First-principles data

Task: estimate the HSE06 ΔSCF on r2SCAN+rVV10 geometries result for an F atom (bonded to 2 Hf of the surface) of reacted XeF2 (split into Xe (on Hf) and 2 × F (on Hf)) on clean monoclinic HfO2(-111) slab (coverage 0.76 × 10¹⁴ cm⁻²) (remark: not checked against measurements; other products may be lower).
Answer: ΔEB(F 1s) relative to Xe-bonded F in XeF2 gas -1.04 eV

Task: estimate the RPBE ΔSCF on r2SCAN+rVV10 geometries result for a C atom (bonded to H, 2 C and Ru; C-C 1.41 to 1.43 Å, C-Ru 2.32 Å; one of 2 alike) of intact adsorbed Ru(EtCp)2 on bare (110)-oriented tungsten surface (coverage 0.88 × 10¹⁴ cm⁻²) (remark: its lab check passed, but had no case like this; partly dissociated, with a bond stretched by over 18%).
Answer: C 1s XPS peak position on a Fermi-referenced binding-energy scale calibrated with one measured line 284.54 eV

Task: estimate the r²SCAN result for Zr-doped rocksalt GaN with Zr on 6.25% of cation sites and charge-compensating cation vacancies on 2.08% (zero stress, one Ga44Zr3N48 special quasirandom structure (SQS)) (remark: not checked against measurements).
Answer: lattice constant a 4.252 Å

Q: What does ωB97X-D3(BJ) give for gaseous AlEtCl2⁻ (doublet, anion of: dichloro(ethyl)aluminium)?
A: The distance from central Al to ligand C is 1.998 Å, the distance from central Al to ligand Cl is 2.219 Å, the C-Al-Cl bond angle is 107 degrees and the Cl–Al–Cl valence angle is 107 degrees.

Q: What does ωB97M-V without VV10//ωB97X-D3(BJ) give for gaseous Zn(NEt2) (name: (diethylamido)zinc)?
A: The total dipole moment is 0.03 D.

Task: estimate the a mean-field microkinetic model on RPBE//rev-vdW-DF2 (worse than guessing on published processes) result for NbSi2-on-NbSi2(10-12) thermal ALD (Si-terminated starting surface, NbF5 pulse then SiH4 pulse) (doses: 10 Pa for 2 s then 100 Pa for 10 s, with 5 s purges) (remark: this model missed its lab check; saturation is unsure, as dense layers rebuild the surface; no growth of NbSi2; that may be false, as this functional puts deposition too far uphill).
Answer: net areal density of Nb atoms added per cycle at 100 °C 0.00 atoms/nm², net areal density of Si atoms added per cycle at 100 °C 0.00 atoms/nm², net areal density of Nb atoms added per cycle at 200 °C 0.00 atoms/nm², net areal density of Si atoms added per cycle at 200 °C 0.00 atoms/nm², net areal density of Nb atoms added per cycle at 300 °C 0.00 atoms/nm² and net areal density of Si atoms added per cycle at 300 °C 0.00 atoms/nm²

Q: What does PBEsol at r2SCAN's lattice give for O_i-C_Al in alpha-aluminum oxide (charge -1, C1 symmetry, local vibrational mode: the 2nd highest of 3, mainly a stretch of O-C) (remark: its lab check passed, but had no case like this)?
A: The harmonic vibrational frequency is 1171 cm-1.

Q: What does HSE06 give for K_Ga in wurtzite gallium nitride (total spin moment of 2 μB in the 0 charge state and 1 μB in the -1 charge state) (remark: the spin is unsure; such energies were too low in their lab check)?
A: The vertical photoluminescence energy for electron capture at charge 0 is 1.43 eV, the vertical excitation energy from the defect level to the CBM, initial charge state -1 is 2.63 eV, the vertical emission energy for radiative hole capture at charge state -1 is 0.58 eV and the vertical valence-band-to-defect transition energy, initial charge 0 is 1.78 eV.

Q: What does B2GP-PLYP-D3(BJ)//ωB97X-D3(BJ) give for the unimolecular gas-phase decomposition of SiCl2(OH2) to SiCl2 + H2O (remark: not checked against measurements)?
A: The bond dissociation energy (BDE) at 0 K is 0.42 eV.

Task: estimate the r2SCAN+rVV10 result for a freestanding (100)-oriented tetragonal Hf0.5Zr0.5O2 (P42/nmc) thin film with a thickness of 8 cation layers (top and bottom each with 1 replacement(s) of one O by 2 F per 37 Å² cell, alternating atomic layers of Hf and Zr, (hkl) in the 3.6 × 3.6 × 5.2 Å setting) (remark: not checked against measurements; it may have no barrier to the lower form; only metastable).
Answer: surface stress fxx (x along the 5.18 Å cell edge, tensile > 0) -0.61 N/m, tension-positive surface stress at right angles to the cell's 5.18 Å side 1.86 N/m and magnitude of the surface shear stress along the 5.18 Å cell edge 0.97 N/m

Task: estimate the HSE06 on r2SCAN geometries result for an O atom (bonded to 2 In and 1 Zn at 1.93 to 2.08 Å) in amorphous In-Ga-Zn oxide (In:Ga:Zn = 10:1:1) (defect-free, quenched sample 1) (remark: such values missed their lab check; a learned potential made the glass).
Answer: C_Q (e²qQ/h) of ¹⁷O 5.13 MHz

Task: estimate the r²SCAN result for Ni_C in C (carbon) (space group Fd-3m).
Answer: no. of unpaired electrons for defect charge +2 0.0, no. of unpaired electrons for defect charge +1 1, no. of unpaired electrons for defect charge -1 3, no. of unpaired electrons for defect charge -2 2, local magnetic moment on the Ni atom in charge state +1, within its PAW sphere 0.39 Bohr magnetons and local magnetic moment on the Ni atom in charge state -1, within its PAW sphere 1.40 Bohr magnetons

Task: estimate the ωB97M-V//ωB97X-D3(BJ) result for gaseous AlMe3(PH3) (name: trimethyl(phosphine)aluminium) (remark: not checked against measurements).
Answer: vertical ionization energy 9.17 eV and adiabatic ionization energy 8.20 eV

Task: estimate the r2SCAN+rVV10 result for the reaction NH2(surface) + HBr(g) → Br(surface) + NH3(g) on a-Si3N4 with mixed NH2/NH termination (restructured, 0.9 NH2 groups/nm² exchanged for Br) (simulation cell with a 1.16 nm² cross-section parallel to the surface) (remark: not checked against measurements; its edge-sharing tetrahedra may be unusually reactive; one patch of a glass that a learned potential made).
Answer: mean ΔE_rxn from zero up to this coverage -0.52 eV

Task: estimate the vdW-DF2 result for the TiF4/CoSi2(111) adsorption system, bare substrate with Si-Co-Si trilayer termination (adsorbed without dissociation, 0.91/nm²).
Answer: minimum Ti-Co distance between adsorbate Ti and surface Co 2.50 Å

Q: What does HSE06 give for P_O in alpha-quartz silica (space group P3221) (total spin moment of 0 μB in the +5 charge state and 1 μB in the +4 charge state) (remark: it has rearranged away from the named sites; an unsure charge correction)?
A: The (+5/+4) CTL above the VBM is 1.32 eV and the (+5/+4) CTL below the CBM is 6.50 eV.

Q: What does RPBE//rev-vdW-DF2 give for AlH2(a) → AlH(a) + H(a) on the Ru(0001) facet?
A: The activation energy from the adsorbed reactant is 0.07 eV.

Q: What does r2SCAN+rVV10 give for the etch step (*GeH)(*Si)2SiF + HF(g) + H2O(g) → (*GeH)(*Si)SiF2 + *SiH + H2O(g) (HF breaking the Si-Si back bond, with H2O as the proton's relay) on Si0.5Ge0.5(100)-(2×1):H (one H per dimer atom) (reacting Si initially bonded to F (1.62 Å), Si (2.35 Å), Si (2.36 Å) and Ge (2.46 Å), breaking the 2.36 Å bond, cell area 1.22 nm²) (remark: not checked against measurements; one random arrangement of the alloy)?
A: The coadsorption energy E_coads of both reactant molecules (negative = bound) is -0.94 eV, the E(separated products) − E(separated reactants) is -0.98 eV, the ΔE (separated reactants → adsorbed products) is -1.33 eV and the desorption energy of the gas-phase product is 0.35 eV.

Task: estimate the ωB97M-V//ωB97X-D3(BJ) result for gaseous La(OMe)3 (name: trimethoxolanthanum).
Answer: proportion of La 6s character in the extra electron's orbital in the optimised anion structure 46 %, proportion of La 5d character in the extra electron's orbital in the optimised anion structure 17 %, portion of the geometry-optimised anion's extra-electron orbital falling outside the shells occupied in the free atoms 35 % and excess-electron orbital RMS radius (optimised anion) 3.3 Å

Q: What does PBEsol ΔSCF on HSE06 geometries give for a Hf atom (bonded to 6 O at 1.98 to 2.27 Å; 2.5 Å into the amorphous HfO2 from the interface) in a stack of a-HfO2/a-InGaZnO4 stack (remark: atoms' shifts narrowly missed their lab check; one small model of the interface; the frozen core made Hf's shifts 21% too large in test molecules)?
A: The ΔBE(Hf 4f) vs. the amorphous HfO2 interior mean is 0.07 eV, the initial-state (IS) term of the Hf 4f core-level shift (CLS) with the mean line inside the amorphous HfO2 taken as zero is 0.07 eV and the ΔBE(Hf 4f) from final-state screening (vs. a-HfO2 interior average) is 0.00 eV.

Task: estimate the scalar-relativistic r2SCAN result for an isolated neutral Ca–Cs atom pair (lowest-energy electronic state found).
Answer: E(HOMO) at a distance of 2 Å -2.01 eV, E(HOMO) at a distance of 2.2 Å -2.17 eV, E(HOMO) at a distance of 2.4 Å -2.36 eV, E(HOMO) at a distance of 2.6 Å -2.42 eV, E(HOMO) at a distance of 2.8 Å -2.36 eV and E(HOMO) at a distance of 3 Å -2.24 eV

Q: What does ωB97X-D3(BJ) give for the gas-phase oxidative addition of CH4 to Pt(CH3)2 to form PtH(CH3)3 (remark: a species has a lower, rearranged form)?
A: The Hirshfeld partial charge on Pt in the reaction product is 0.46 e.

Task: estimate the B2GP-PLYP-D3(BJ)//ωB97X-D3(BJ) result for the gas-phase dissociative ionization e⁻ + MoO(NMe2) → MoO + NMe2⁺ + 2 e⁻ (remark: not checked against measurements; a ground state's spin is unsure; the ion is taken intact, though it has a lower isomer).
Answer: thermochemical threshold at 0 K 12.59 eV

Q: What does r²SCAN give for a Zn atom (bonded to 4 O at 1.87 to 2.08 Å) in non-crystalline In–Ga–Zn oxide with [In]:[Ga]:[Zn] = 5:1:3 (non-defective cell, melt-quench realization 2) (remark: such values missed their lab check; a learned potential made the glass)?
A: The ⁶⁷Zn quadrupole coupling constant (C_Q) is -22.6 MHz and the quadrupole asymmetry parameter η is 0.82.